Within optB88-vdW, Ti₂CN (101̄0) [P3̄m1, no. 164] (film 10.4 angstroms in thickness) is found to have a D(E) averaged from about 0.2 eV below to about 0.2 eV above EF of 0.576 states/eV per atom. The (010) surface plane of CoNi₃Si₂ (cobalt nickel silicide) [P2₁/m, no. 11] (film 5.5 angstroms in thickness) was studied in DFT (PBEsol), where its D(E) averaged from about 0.2 eV below to about 0.2 eV above EF equals 0.785 states/eV per atom. Ti2Mo3 [C2/m] was studied in DFT (PBEsol), where its D(E) averaged from about 0.2 eV below to about 0.2 eV above EF equals 1.023 states/eV per atom. ZrBr (zirconium bromide) [R3̄m, no. 166] was studied in PBE+D3(BJ) (remark: doubtful), where its D(E) averaged from about 0.2 eV below to about 0.2 eV above EF equals 0.200 states/eV per atom. Ti₂ZrCN₂ (110) [I4mm, no. 107] (film 4.4 angstroms in thickness) was studied in DFT (PBEsol), where its D(E) averaged from about 0.2 eV below to about 0.2 eV above EF equals 0.461 states/eV per atom. Within DFT (r2SCAN), intermetallic NiAl (112̄0) [R3̄m, no. 166] (film 6.8 angstroms in thickness) is found to have a D(E) averaged from about 0.2 eV below to about 0.2 eV above EF of 0.622 states/eV per atom. Within DFT (PBEsol), the (112̄0) surface plane of TaMoN₂ (tantalum molybdenum nitride) [P3m1, no. 156] (film 4.6 angstroms in thickness) is found to have a D(E) averaged from about 0.2 eV below to about 0.2 eV above EF of 0.401 states/eV per atom. Within DFT (PBEsol), the (010) surface plane of TaNb₂N₃ (tantalum niobium nitride) [Amm2, no. 38] (film 4.4 angstroms in thickness) is found to have a D(E) averaged from about 0.2 eV below to about 0.2 eV above EF of 0.926 states/eV per atom. Within DFT (PBE), tetragonal Cs₂AgF₄ (001) (film 7.4 angstroms in thickness) is found to have a D(E) averaged from about 0.2 eV below to about 0.2 eV above EF of 0.459 states/eV per atom. MnP-type MoAs (100) (film 6.1 angstroms in thickness) was studied in DFT (r2SCAN), where its D(E) averaged from about 0.2 eV below to about 0.2 eV above EF equals 0.719 states/eV per atom. CdSnS₃ (cadmium tin sulfide) [R3m, no. 160] was studied in PBE+D3, where its D(E) averaged from about 0.2 eV below to about 0.2 eV above EF equals 0.241 states/eV per atom. Within rev-vdW-DF2, a nanosheet of NbWSe₄ (niobium tungsten selenide) [Cm, no. 8] (1L) is found to have a D(E) averaged from about 0.2 eV below to about 0.2 eV above EF of 0.600 states/eV per atom.